substrate-free ZrO2 film with a thickness of 10 cation layers, cut parallel to the (011) plane of the polar Pca21 crystal, polar axis along c, clean surfaces, labeled by the as-cut polarization
functional: LDA on r2SCAN+rVV10 geometries
remark: not checked against measurements
ΔE_bulk of the parent phase relative to the m-phase (P21/c): 40.1 meV per cation

a free-standing (001) film of 6 cation layers cut from polar orthorhombic (Pca21) HfO2, polar axis c, with 3 H2O taken up on each face per 26 Å² cell, faces named by its polarization as cut
functional: LDA on r2SCAN+rVV10 geometries
remark: not checked against measurements
ΔE_bulk of the parent phase relative to the m-phase (P21/c): 48.6 meV per cation

substrate-free Hf0.5Zr0.5O2 film with a thickness of 3 cation layers, cut parallel to the (101) plane of the polar Pca21 crystal, [001] polar axis, Hf and Zr on alternating atomic planes, pristine surfaces identified by the unrelaxed slab's polarization
functional: HSE06 on r2SCAN+rVV10 geometries
remark: not checked against measurements
ΔE_bulk of the parent phase relative to the m-phase (P21/c): 66.5 meV per cation